Q: What does r²SCAN+rVV10 give for a bilayer of WSSe (S-W-Se from the bottom) on WSe2 in AbA AbA stacking (bottom-up stacking notation, uppercase anions, strained into a commensurate 1×1 cell) (remark: not checked against measurements)?
A: The relative stacking energy (AbA BcB set to zero) is 73.21 meV per unit cell, the interlayer distance between facing atomic planes is 3.799 Å and the ΔV (top vacuum − bottom vacuum) is 669.5 mV.

Q: What does scalar-relativistic MP2 give for an isolated pair of neutral Xe and Bi atoms (lowest electronic state found, relative to the separate atoms) (remark: not checked against measurements; lacks spin-orbit coupling, which matters here)?
A: The E<sub>int</sub> at R = 1.2 Å is 178.5 eV, the E<sub>int</sub> at R = 1.3 Å is 122.5 eV, the E<sub>int</sub> at R = 1.4 Å is 85.51 eV, the E<sub>int</sub> at R = 1.5 Å is 60.44 eV, the E<sub>int</sub> at R = 1.6 Å is 43.04 eV and the E<sub>int</sub> at R = 1.8 Å is 22.06 eV.

Task: estimate the r²SCAN+rVV10 result for HfCl4 adsorbed on a full inhibitor layer of butylphosphonic acid (bound by BuPO3H2 → PC4H10O3* + ½ H2; 5.7 per nm²), less one molecule per cell, on clean (0001) surface of ruthenium (1.57 nm² of surface per supercell) (remark: not checked against measurements; the reference layer relaxed to a lower form).
Answer: molecular adsorption energy (negative if bound) -0.34 eV

Task: estimate the RPBE-D3//r²SCAN+rVV10 result for O<sub>2</sub>/hydroxylated β-Ga<sub>2</sub>O<sub>3</sub>(010) with terminal and bridging OH coverages of 5.8 and 5.8 nm⁻² respectively (adsorbed without dissociation, 0.73/nm²) (remark: not checked against measurements).
Answer: E<sub>ads</sub> (negative for stable adsorption) -0.11 eV

Q: What does scalar-relativistic r²SCAN give for an isolated neutral S–Tl atom pair (lowest-energy electronic solution found, interaction potential in units of the bare nucleus–nucleus Coulomb energy) (remark: not checked against measurements; lacks spin-orbit coupling, which matters here)?
A: The screening function at an interatomic distance of 1.6 Å is 0.000738, the screening function at an interatomic distance of 1.8 Å is 0.000116, the screening function at an interatomic distance of 2 Å is -0.000197 and the screening function at an interatomic distance of 2.2 Å is -0.000337.

Q: What does transition-state theory on optB88-vdW//r²SCAN+rVV10 give for TiCl4 adsorbed on a full inhibitor layer of aniline (bound by aniline → C6H6N* + ½ H2; 4.5 per nm²), less one molecule per cell, on bare TiN(100) surface (1.78 nm² of surface per supercell) (remark: not checked against measurements; with estimated vibrations)?
A: The Arrhenius activation energy of molecular desorption at 250 °C is 2.53 eV, the log10 of the first-order rate constant for molecular desorption in s⁻¹ at 150 °C is -11.9, the log10 of the first-order rate constant for molecular desorption in s⁻¹ at 250 °C is -6.2 and the log10 of the first-order rate constant for molecular desorption in s⁻¹ at 350 °C is -2.3.

Q: What does HSE06//r²SCAN+rVV10 give for initially bare monoclinic HfO2(-111), after replacing 3.1 O per nm² by 2 Br each (1.31 nm² cell)?
A: The valence band maximum of the slab relative to vacuum is -7.43 eV and the lowest unoccupied state of the slab, referenced to the vacuum level is -3.33 eV.

Task: estimate the B2GP-PLYP-D3(BJ)//ωB97X-D3(BJ) result for the gas-phase dissociative ionization e⁻ + Sn(NH2) → Sn + NH2⁺ + 2 e⁻ (remark: not checked against measurements; an atom's spin-orbit lowering may be too small).
Answer: thermodynamic threshold (T = 0 K) 14.11 eV

Q: What does r2SCAN give for a Ga atom (bonded to 4 O; 2.48 Å from the defect) at an O vacancy (charge +2; the missing O was bonded to 1 In and 2 Ga; nearest metals In at 2.3 Å, Ga at 2.5 Å, Zn at 2.9 Å, Ga at 3.1 Å and Ga at 3.5 Å) in amorphous InGaZnO4 of low density (5.53 g/cm³) (remark: such values missed their lab check; a learned potential made the glass)?
A: The C_Q(⁷¹Ga) is 19.5 MHz and the EFG tensor asymmetry is 0.24.

Q: What does PBEsol give for Ge substituting for Zr (GeZr) in rock-salt zirconium nitride (remark: not checked against measurements)?
A: The relaxation volume ΔV<sub>rel</sub> is 1.2 Å^3, the strain derivative of the formation energy under tensile biaxial strain in the (001) plane is -32 meV/% and the strain coefficient of the formation energy for uniaxial stress along [100], tension positive is -13 meV/%.

Q: What does RPBE ΔSCF on r²SCAN+rVV10 geometries give for a surface Rh atom (bonded to H and 9 Rh, and to 2 B of the adsorbate; 0.1 Å above the adsorbate-free surface's top heavy atom) beside reacted B2H6 (split into B2H5 (on Rh) and H (on Rh)) on pristine rhodium (111) substrate (surface coverage 1.01 nm⁻²) (remark: its lab check passed, but had no case like this; other products may be lower)?
A: The Rh 3d5/2 XPS peak position on a Fermi-referenced binding-energy scale calibrated with one measured line is 307.35 eV and the Rh 3d5/2 binding energy shift relative to the substrate peak is 0.13 eV.

Task: estimate the PBEsol on r²SCAN geometries result for Si solute in hexagonal TiB<sub>2</sub> (titanium diboride) in P6/mmm, No. 191 (element-rich limits at μ<sub>i</sub> = μ<sub>i</sub>(pure element) or where a vacancy formation energy reaches zero, other compounds neglected) (remark: the same calculation in r2SCAN missed its lab check; may not be converged with the cell's size; this route is in doubt).
Answer: Q (V_Ti mechanism, equilibrium, Ti-rich, from the most stable site) 14.58 eV and equilibrium activation energy for diffusion by the Ti vacancy mechanism, relative to its most stable site (B-rich limit) 6.64 eV

Task: estimate the RPBE//rev-vdW-DF2 result for the reaction cyclo[CH(SiH2)CHCHCHCH]* → (Cp)* + SiH2* on Ru/Si-terminated CsCl-type RuSi(110).
Answer: barrier height from the adsorbed reactant to the transition state 0.72 eV

Q: What does HISS give for H_O (one H on an O site) in amorphous In-Ga-Zn oxide with In:Ga:Zn = 2:1:3 (remark: a learned potential made the glass; not checked against measurements; in r2SCAN it would probably ionise first at some sites)?
A: The SD over sites of the lowest one-hop barrier, H moving among the metal atoms, q = +1 is 0.87 eV and the inter-site standard deviation of the lowest single-step barrier, metal-bound H to hydroxyl, charge +1 is 0.39 eV.

Q: What does ωB97M-V//ωB97X-D3(BJ) give for gaseous Rh(acac)(C4H6)⁻ (anion of: (acetylacetonato)(butadiene)rhodium)?
A: The multiplicity of the most stable spin state is 2.

Task: estimate the LAK on r²SCAN geometries result for an In atom (with a share of the trapped electrons; neighbours O at 2.18, 2.21, 2.21, 2.34 and 2.36 Å; nearest metal In at 2.90 Å; 2.64 Å from the defect) at interstitial H (charge -1; as a hydroxyl; nearest metals In at 2.6 Å, In at 2.6 Å, Zn at 2.7 Å, Zn at 2.8 Å and Zn at 3.0 Å) in amorphous In-Ga-Zn oxide (In:Ga:Zn = 2:1:2) (remark: such values missed their lab check, which had only other elements; a learned potential made the glass; it may ionize in a larger cell; metals trap two of the electrons, and in HSE06 such forms are almost never as stable as charge +1; includes a lasting rearrangement of the glass; the sign means little, as η is near 1).
Answer: ¹¹⁵In C_Q -155 MHz and EFG tensor asymmetry 0.92

Q: What does r²SCAN+rVV10 give for polar orthorhombic (Pca21) HfO2 with Ba on 3.12% of the cation sites and compensating vacancies on 1.56% of the O sites ((111) film at +3% biaxial strain, one quasi-random Hf31BaO63 cell, lowest unconstrained path found for polarization reversal in 32 formula units) (remark: not checked against measurements; the path passes a structure below both polar states)?
A: The switching barrier E<sub>b</sub> is 21.6 meV per formula unit.

Task: estimate the PBEsol ΔSCF on HSE06 geometries result for a Si atom (bonded to 3 N at 1.73 to 1.76 Å and 1 Si at 2.38 Å; 1.5 Å from the defect's centre; 2.7 Å into the amorphous Si4O5N2 from the interface) at an O vacancy (charge 0; 1.3 Å into the amorphous Si4O5N2 from the interface) in a stack of Si<sub>4</sub>O<sub>5</sub>N<sub>2</sub> film on the Si(001) substrate (remark: atoms' shifts narrowly missed their lab check; one small model of the interface; the frozen core made Si's shifts 12% too large in test molecules).
Answer: XPS binding-energy shift of Si 2p from the same atom's defect-free value -0.77 eV, Si 2p chemical shift due to initial-state effects, relative to the same atom in the defect-free system -0.28 eV and final-state relaxation contribution to the Si 2p BE shift vs. the same atom with no defect -0.49 eV

Q: What does B2GP-PLYP-D3(BJ)//ωB97X-D3(BJ) give for the process AlH<sub>2</sub>(g) + e⁻ → AlH(g) + H⁺(g) + 2e⁻ (remark: not checked against measurements)?
A: The thermodynamic threshold (T = 0 K) is 15.62 eV.

Q: What does ωB97M-V//r²SCAN+rVV10 give for W(CO)<sub>6</sub> on α-cristobalite SiO<sub>2</sub>(101) with 4.9 single silanols per nm² (adsorbed without dissociation, 0.61/nm²) (remark: the same calculation in r2SCAN+rVV10 missed its lab check)?
A: The E<sub>ads</sub> (negative for stable adsorption) is -0.59 eV.

Q: What does LDA give for barium-doped ZrO<sub>2</sub> in the polar Pca2_1 phase, Ba on 3.12% of cation sites with compensating V_O on 1.56% of O sites (film orientation (001), biaxial strain +2%, one Zr<sub>31</sub>BaO<sub>63</sub> SQS, switching path: uniform, via Pbcm, oxygen through the cation planes) (remark: not checked against measurements)?
A: The switching barrier E<sub>b</sub> is 125.8 meV per formula unit, the ΔE(reversed − initial), same dopant site occupancy is -0.1 meV per formula unit and the P<sub>s</sub> along c (ΔP/2) is 65.2 μC/cm².

Q: What does ωB97M-V//ωB97X-D3(BJ) give for dissociative electron attachment to gas-phase SOCl<sub>2</sub> yielding SOCl⁻ + Cl (remark: not checked against measurements; a ground state's spin is unsure)?
A: The thermodynamic threshold (T = 0 K) is 0.36 eV.

Q: What does RPBE//rev-vdW-DF2 give for a (102) slab of orthorhombic Ni<sub>2</sub>Si (dinickel silicide) in Pnma, No. 62 (outer planes as cut: Si/Si/Si/Ni at depths of 0.0/0.1/0.2/0.4 Å, axes: 5.0 × 3.7 × 7.0 Å) (remark: not checked against measurements)?
A: The E<sub>surf</sub> (at mid-range chemical potentials) is 1.8 J/m².

Q: What does rev-vdW-DF2 give for the band of the O-H stretch of OH bonded to two Al (one mode per cell) at the reacting site after the step O-H* + MoOCl4 → O-MoOCl3* + HCl on hydroxylated (0001) surface of α-Al<sub>2</sub>O<sub>3</sub> at a bridging OH coverage of 15.3 nm⁻² (computational cell 1.4 nm² in area) (remark: such values missed their lab check in r2SCAN+rVV10; the product may have lower forms)?
A: The vibrational frequency in the harmonic approximation is 3697 cm-1.

Task: estimate the r2SCAN result for an In atom (bonded to 6 O; 3.05 Å from the defect) at interstitial H (charge -1; as a hydroxyl; nearest metals Ga at 2.4 Å, Ga at 2.5 Å, Ga at 2.5 Å, Ga at 2.8 Å and In at 2.9 Å) in amorphous indium gallium oxide with an atomic In:Ga ratio of 1:1 (remark: such values missed their lab check, which had only other elements; a learned potential made the glass; it may ionize in a larger cell; metals trap two of the electrons, and in HSE06 such forms are almost never as stable as charge +1; includes a lasting rearrangement of the glass).
Answer: ¹¹⁵In C_Q -253 MHz and EFG tensor asymmetry 0.14

Task: estimate the r²SCAN+rVV10 result for single Zn atom on freestanding monolayer h-BN with one N vacancy (adsorbed from above).
Answer: Bader charge on the Zn atom 0.06 e, Hirshfeld spin moment of Zn 0.53 Bohr magnetons, total magnetic moment 1 Bohr magnetons and nearest-neighbour Zn–B distance 2.22 Å

Task: estimate the r²SCAN+rVV10 result for imidazole adsorbed on hydroxylated monoclinic ZrO2(-111), with 4.5 bridging OH per nm² (adsorbed without dissociation, 0.75/nm²).
Answer: surface deformation energy 0.26 eV, E(adsorbate in adsorbed geometry) − E(relaxed free adsorbate) 0.04 eV, adsorbate-surface interaction energy E<sub>int</sub> at the adsorbed geometry -1.63 eV and adsorption energy contribution from nonlocal vdW correlation -0.31 eV

Q: What does rev-vdW-DF2 give for Al(CH<sub>3</sub>)Cl on the γ-TiAl(110) surface terminated by Al?
A: The adsorbate net charge from Bader charge analysis is -0.59 e, the work function shift on adsorption at 1 adsorbate per 1.37 nm² is 0.17 eV and the highest harmonic vibrational frequency of the adsorbate is 3001 cm-1.

Task: estimate the PBEsol on HSE06 geometries result for the Pt–As complex (PtSi–AsSi) in diamond cubic silicon (charge -1, spin 1, about C3v symmetry, nucleus: Si with 1 Pt at 2.31 Å and 3 Si at 2.33 to 2.36 Å, 2.31 Å from the atom with the most spin, mean of 3 alike) (remark: the ground state is unsure; sensitive to the k-mesh; rough, as it's sensitive to the k-mesh; the isotropic part lacks core polarization).
Answer: ²⁹Si isotropic hyperfine coupling constant -20.6 MHz and ²⁹Si dipolar hyperfine coupling T (A∥ = a<sub>iso</sub> + 2T) -6.36 MHz

Task: estimate the ωB97X-D3(BJ) result for the pre-reaction complex of the gas-phase protolysis MoOCl<sub>3</sub> + CH<sub>3</sub>OH → MoO(CH<sub>3</sub>O)Cl<sub>2</sub> + HCl (spin multiplicity 2).
Answer: scissile Mo–Cl bond distance 2.31 Å, MBO(Mo–Cl) for the bond broken during the reaction 0.92, scissile H–O bond distance 0.97 Å, MBO(H–O) for the bond broken during the reaction 0.93, Mo–O distance (bond formed in the reaction) 2.18 Å and bond order (Mayer) of the Mo–O bond formed on going from reactants to products 0.34

Task: estimate the ωB97X-D3(BJ) result for gaseous MgCp(NCO)⁻ (doublet, anion of: (cyclopentadienyl)(isocyanato)magnesium).
Answer: Mg Hirshfeld charge 0.17 e, net Hirshfeld charge on the C₅H₅ ligand -0.54 e, Hirshfeld charge on the isocyanato ligand -0.62 e, Hirshfeld spin population on the Mg atom 0.78, Hirshfeld spin density on the cyclopentadienyl ligand 0.15 and Hirshfeld spin population on the isocyanato ligand 0.07

Task: estimate the HISS result for N on O's site near the interface of amorphous Al2O3 on amorphous InGaZnO4 (2.5 Å into the amorphous InGaZnO4 from interface 1) (remark: one site in one model; a metastable level in HSE06; the same calculation in HSE06 missed its lab check).
Answer: (0/-1) charge transition level above the VBM of amorphous InGaZnO<sub>4</sub> 2.34 eV